Computed values

| crystal | symmetry | case | method | remark | result |
|---|---|---|---|---|---|
| SbS2 | - | Te-for-S substitution (next to 1 Sb) in a sheet, 1 of 20 replaced | BLYP+D3 | doubtful: it includes the strain energy of another functional's geometry | ΔE_sub 0.79 eV |
| Ge3O4 (010) surface | #55 | 12.5 Å thick film | r2SCAN meta-GGA | - | E_vac − E_CBM 3.85 eV |